First-principles data

Compound & Space group & System & Method & Result & measured \\
\hline
A15 V$_{3}$Ir & Pm$\bar{3}$n & +3.6% (111) biaxial strain & r2SCAN meta-GGA & lattice constant a 4.823 Å; density 10.24 g/cm³; mean distance to the nearest neighbour 2.471 Å; shortest distance from V to its first shell of neighbours 2.412 Å; longest distance from V to its first shell of neighbours 3.016 Å; strain normal to the (111) plane -3.109 % & unstrained V3Ir (Cr3Si type, Pm-3n): a = 4.785 Å \\
B1 Se1 & Fmm2 & - & HSE06+D3 & lattice constant a 3.219 Å; lattice constant b 14.79 Å; lattice constant c 5.571 Å; density 4.498 g/cm³; mean distance to the nearest neighbour 1.893 Å & - \\
Ga2BAs3 & P3m1 & - & DFT (PBEsol) & lattice constant a 3.797 Å; lattice constant c 9.415 Å; density 5.296 g/cm³; mean distance to the nearest neighbour 2.259 Å & - \\
B3 AlAs & - & 3 GPa & DFT (PBEsol) & lattice constant a 5.609 Å; density 3.835 g/cm³; mean distance to the nearest neighbour 2.429 Å; shortest distance from As to its first shell of neighbours 2.429 Å; longest distance from As to its first shell of neighbours 2.429 Å; change in volume -3.750 % & AlAs (F-43m) at ambient pressure: density 3.7 g/cm³; AlAs (zincblende, F-43m) at ambient pressure: a = 5.661 Å (298 K) \\
In2Al2N3P & P3m1 & - & r2SCAN meta-GGA & lattice constant a 3.425 Å; lattice constant c 11.68 Å; density 4.992 g/cm³; mean distance to the nearest neighbour 2.034 Å & - \\
S1 Se1 Tl1 Y1 & P$\bar{6}$m2 & [0001] axis strained uniaxially by -2.4% & r2SCAN meta-GGA & lattice constant a 4.110 Å; lattice constant c 14.94 Å; density 6.145 g/cm³; mean distance to the nearest neighbour 2.912 Å; shortest distance from Tl to its first shell of neighbours 3.229 Å; longest distance from Tl to its first shell of neighbours 3.274 Å & - \\
Ga1 In5 Rh4 Ru2 & I4mm & - & r2SCAN meta-GGA & lattice constant a 4.492 Å; lattice constant c 18.97 Å; density 10.91 g/cm³; mean distance to the nearest neighbour 2.716 Å; shortest distance from Ga to its first shell of neighbours 2.646 Å; longest distance from Ga to its first shell of neighbours 3.212 Å & - \\
Ba6SrCa2Zn3 & Cmm2 & -1.5% biaxial strain in the (001) plane & r2SCAN meta-GGA & lattice constant a 5.601 Å; lattice constant b 16.84 Å; lattice constant c 11.02 Å; density 3.796 g/cm³; mean distance to the nearest neighbour 3.459 Å; shortest distance from Ca to its first shell of neighbours 3.169 Å & - \\
S1 Se2 Zn3 & I$\bar{4}$m2 & +0.8% (001) biaxial strain & r2SCAN meta-GGA & lattice constant a 3.972 Å; lattice constant c 16.55 Å; density 4.912 g/cm³; mean distance to the nearest neighbour 2.405 Å; shortest distance from S to its first shell of neighbours 2.364 Å; longest distance from S to its first shell of neighbours 2.364 Å & - \\
Cd2 Hg1 Mg1 Te4 & Pm & 2 GPa & HSE06 hybrid DFT & lattice constant a 7.859 Å; lattice constant b 4.568 Å; lattice constant c 7.875 Å; density 5.972 g/cm³; mean distance to the nearest neighbour 2.776 Å; shortest distance from Hg to its first shell of neighbours 2.800 Å & - \\
B2 Cl3 I3 & Pm & - & HSE06+D3 & lattice constant a 6.685 Å; lattice constant b 7.432 Å; lattice constant c 6.943 Å; density 2.775 g/cm³; mean distance to the nearest neighbour 1.874 Å; β of the conventional cell 118.1 ° & - \\
Ge1 P2 Zn1 & P$\bar{4}$m2 & - & r2SCAN meta-GGA & lattice constant a 3.805 Å; lattice constant c 5.480 Å; density 4.185 g/cm³; mean distance to the nearest neighbour 2.340 Å & Ge1 P2 Zn1 (chalcopyrite, I-42d): density 4.17 g/cm³ \\
Mo1 Ta3 & P4/nmm & - & r2SCAN meta-GGA & lattice constant a 3.248 Å; lattice constant c 13.15 Å; density 15.30 g/cm³; mean distance to the nearest neighbour 2.792 Å & - \\
Al6 Cu2 Pt3 Rh1 & I4mm & -2% (001) biaxial strain & r2SCAN meta-GGA & lattice constant a 4.248 Å; lattice constant c 18.14 Å; density 9.914 g/cm³; mean distance to the nearest neighbour 2.569 Å; shortest distance from Rh to its first shell of neighbours 2.588 Å; longest distance from Rh to its first shell of neighbours 3.015 Å & - \\
Sc9Hf2Zr & Immm & -2.25% uniaxial strain along [010] & r2SCAN meta-GGA & lattice constant a 4.640 Å; lattice constant b 8.837 Å; lattice constant c 13.93 Å; density 4.960 g/cm³; mean distance to the nearest neighbour 3.195 Å; shortest distance from Hf to its first shell of neighbours 3.199 Å & - \\
O1 Zn1 & R3m & - & r2SCAN meta-GGA & lattice constant a 3.226 Å; lattice constant c 31.42 Å; density 5.725 g/cm³; mean distance to the nearest neighbour 1.971 Å & O1 Zn1 (hexagonal, P63mc): density 5606 kg/m³ (293 K) \\
Ag2 Si2 Y1 & Fmmm & - & r2SCAN meta-GGA & lattice constant a 5.844 Å; lattice constant b 5.855 Å; lattice constant c 10.74 Å; density 6.520 g/cm³; mean distance to the nearest neighbour 2.573 Å; mean distance from Si to its 5 nearest neighbours 2.521 Å & - \\
Ag1 Al2 Cu1 Se4 & I$\bar{4}$ & 4 GPa & r2SCAN meta-GGA & lattice constant a 5.673 Å; lattice constant c 10.87 Å; density 5.139 g/cm³; mean distance to the nearest neighbour 2.394 Å; mean distance from the Al site to its 4 nearest neighbours 2.368 Å & - \\
As3 Ga2 In2 P1 & P3m1 & 2 GPa & HSE06 hybrid DFT & lattice constant a 4.076 Å; lattice constant c 13.51 Å; density 5.340 g/cm³; mean distance to the nearest neighbour 2.472 Å; shortest distance from As to its first shell of neighbours 2.437 Å; longest distance from As to its first shell of neighbours 2.616 Å & - \\
Al1 Ga2 N1 P2 & Imm2 & - & r2SCAN meta-GGA & lattice constant a 3.613 Å; lattice constant b 3.671 Å; lattice constant c 15.08 Å; density 4.023 g/cm³; mean distance to the nearest neighbour 2.163 Å; shortest distance from N to its first shell of neighbours 1.994 Å & - \\
Ta2O5 & Cmmm & at 6 GPa & DFT (PBEsol) & lattice constant a 3.811 Å; lattice constant b 12.90 Å; lattice constant c 3.839 Å; density 7.775 g/cm³; mean distance to the nearest neighbour 1.920 Å; shortest distance from O to its first shell of neighbours 1.888 Å & Ta2O5 (rhombic) at ambient pressure: density 8.2 g/cm³ \\
Au1 Ni2 Zn1 & C2/m & - & DFT (PBEsol) & lattice constant a 5.306 Å; lattice constant b 5.306 Å; lattice constant c 3.593 Å; density 12.47 g/cm³; mean distance to the nearest neighbour 2.597 Å; mean distance from Zn to its 12 nearest neighbours 2.616 Å & - \\
Al1 Ga2 Ni2 & P$\bar{3}$m1 & -1% (0001) biaxial strain & r2SCAN meta-GGA & lattice constant a 3.974 Å; lattice constant c 4.856 Å; density 7.095 g/cm³; mean distance to the nearest neighbour 2.409 Å; shortest distance from Ga to its first shell of neighbours 2.427 Å; longest distance from Ga to its first shell of neighbours 2.875 Å & - \\
HfNb2N & P4/nmm & +1% biaxial strain in the (001) plane & r2SCAN meta-GGA & lattice constant a 3.309 Å; lattice constant c 11.14 Å; density 10.30 g/cm³; mean distance to the nearest neighbour 2.319 Å; shortest distance from N to its first shell of neighbours 2.156 Å; longest distance from N to its first shell of neighbours 2.341 Å & - \\